DFT results

[r²SCAN] As substituting for Si at the Σ5 (001) twist grain boundary in diamond-cubic Si, substituting on the most compressed Si site, charge 0, one solute atom per 1.48 nm² (remark: not checked against measurements; a carrier is delocalized, so it depends on the cell's size): segregation energy from a substitutional site in bulk Si (negative if bound) = -0.12 eV